DFT results

- V₂AlC (vanadium aluminum carbide) in P6₃/mmc, Ga diffusion by exchange with a vacancy, on Al's site, paired with a vacancy of Al: optB86b-vdW on r²SCAN geometries (remark: the same calculation in r2SCAN missed its lab check; diffusion in real samples may be far faster) activation energy of diffusion with equilibrium vacancies, referenced to bulk Al 3.54 eV